Computed values

beta-Ga2O3, Ca(Ga)-Al(Ga) complex, charge 0, spin 1/2, on the Ga site with 6 O at a mean 2.00 Å and the Ga site with 6 O at a mean 2.00 Å, about C1 symmetry, nucleus: Ga with 4 O at 1.81 to 1.92 Å, 1.92 Å from the atom with the most spin by DD-PBE0 on HSE06 geometries (remark: the isotropic part lacks core polarization) → A_iso(⁶⁹Ga) -69.6 MHz, b(⁶⁹Ga) (axial hf term, A∥ = a + 2b) 1.96 MHz
wurtzite GaN (P63mc), B on Ga's site next to Mn on Ga's site, charge +1, spin 3/2, about C1 symmetry, nucleus: Ga with 4 N at 1.93 to 2.01 Å, 3.17 Å from the atom with the most spin by DFT-HSE06 (remark: the isotropic part lacks core polarization) → A_iso(⁶⁹Ga) 19.9 MHz, b(⁶⁹Ga) (axial hf term, A∥ = a + 2b) 1.09 MHz
AsGa, Ga(As)-Ga(As) complex, charge -1, spin 1/2, about C1 symmetry, nucleus: Ga with 4 As at 2.44 to 2.46 Å, 6.13 Å from the atom with the most spin by r²SCAN on HSE06 geometries (remark: sensitive to the k-mesh; the isotropic part lacks core polarization; in a test radical the isotropic part was over 25% off the all-electron value) → A_iso(⁶⁹Ga) 53.8 MHz, b(⁶⁹Ga) (axial hf term, A∥ = a + 2b) 10.7 MHz
θ-Al2O3, Si(Al)-Ga(Al) complex, charge 0, spin 1/2, on the Al site with 4 O at a mean 1.77 Å and the Al site with 4 O at a mean 1.77 Å, about C1 symmetry, nucleus: Ga with 4 O at 1.84 to 1.95 Å, part of the defect, 2.56 Å from the atom with the most spin by DD-PBE0 on HSE06 geometries (remark: this charge is never the stable one; the isotropic part lacks core polarization) → A_iso(⁶⁹Ga) 1627 MHz, b(⁶⁹Ga) (axial hf term, A∥ = a + 2b) 52.5 MHz